{"formula": "Al1 Ga1 Zn2", "sg": "C2/m", "case": "-2.4% equibiaxial strain in (001)", "xc": "PET-MAD-S 1.6 (machine-learned potential)", "E(ε) − E(0) [meV atom⁻¹]": 6.165, "average in-plane stress (tensile positive) [GPa]": -2.536}
{"formula": "Cu2CdIn2Se5", "sg": "Cm", "case": "-1.6% biaxial strain in the (001) plane", "xc": "SevenNet-l3i5 (machine-learned potential)", "E(ε) − E(0) [meV atom⁻¹]": 2.481, "average in-plane stress (tensile positive) [GPa]": -0.952}
{"formula": "Co1 Ge1 Si1", "sg": "Pnma", "case": "+2% [010] uniaxial strain", "xc": "PET-OMat-S (machine-learned potential)", "E(ε) − E(0) [meV atom⁻¹]": 2.231, "longitudinal stress in uniaxial tension (+) or compression (−) [GPa]": 2.256}
{"formula": "rhombohedral In2O3", "case": "-4.5% axial strain along [1-100] at fixed cross-section", "xc": "PET-MAD-S 1.6+D3(BJ) (machine-learned potential)", "E(ε) − E(0) [meV atom⁻¹]": 25.64, "longitudinal stress in uniaxial tension (+) or compression (−) [GPa]": -14.88}
{"formula": "O49 W18", "sg": "P2/m", "case": "+1.5% equibiaxial strain in (001)", "xc": "r2SCAN meta-GGA", "remark": "doubtful", "E(ε) − E(0) [meV atom⁻¹]": 8.987}
{"formula": "C3 N4 Zr7", "sg": "R-3m", "case": "-1% [11-20] uniaxial strain", "xc": "PET-MAD-S 1.6 (machine-learned potential)", "E(ε) − E(0) [meV atom⁻¹]": 1.464, "longitudinal stress in uniaxial tension (+) or compression (−) [GPa]": -3.610}
{"formula": "C16H4Br4N4", "sg": "P-1", "case": "+3.6% equibiaxial strain in (100)", "xc": "PET-MAD-S 1.6+D3(BJ) (machine-learned potential)", "E(ε) − E(0) [meV atom⁻¹]": 2.800, "average in-plane stress (tensile positive) [GPa]": 0.683}
{"formula": "C5 Hf1 Nb1 Ta2 Zr1", "sg": "Imm2", "case": "-3% equibiaxial strain in (001)", "xc": "PET-OMAD-S (machine-learned potential)", "E(ε) − E(0) [meV atom⁻¹]": 36.78, "average in-plane stress (tensile positive) [GPa]": -18.07}
{"formula": "Sn3S4Se2", "case": "sheet, +3% biaxial strain in its plane", "xc": "PET-MAD-S 1.6 (machine-learned potential)", "E(ε) − E(0) [meV atom⁻¹]": 19.92, "average in-plane stress (tensile positive) [N/m]": 2.494}
{"formula": "Ba1 Se3 Ti1", "sg": "P63/mmc", "case": "+2% [0001] uniaxial strain", "xc": "PET-OMAD-S (machine-learned potential)", "E(ε) − E(0) [meV atom⁻¹]": 2.616, "longitudinal stress in uniaxial tension (+) or compression (−) [GPa]": 1.682}
{"formula": "Hg2 S6 Sn1 Zn3", "sg": "P1", "case": "-1.2% [100] uniaxial strain", "xc": "DFT (PBEsol)", "E(ε) − E(0) [meV atom⁻¹]": 0.490, "longitudinal stress in uniaxial tension (+) or compression (−) [GPa]": -0.562}
{"formula": "As1 C1 Hf2", "sg": "P63/mmc", "case": "+2% equibiaxial strain in (0001)", "xc": "PET-MAD-S 1.6 (machine-learned potential)", "E(ε) − E(0) [meV atom⁻¹]": 11.27, "average in-plane stress (tensile positive) [GPa]": 5.569}